Simulation summary

TlGaTe2 (I4/mcm, tetragonal) / hybrid DFT (HSE06) / computed band gap: 1.01 eV; vs measured: band gap = 1.2 eV (indirect)